With r2SCAN meta-GGA, we obtain for Cu2Cd Laves phase [P6_3/mmc] a bulk modulus of 118 GPa.
Calculations on Ti4AlGe6Si [I-4m2] with r2SCAN meta-GGA yield a bulk modulus of 122 GPa.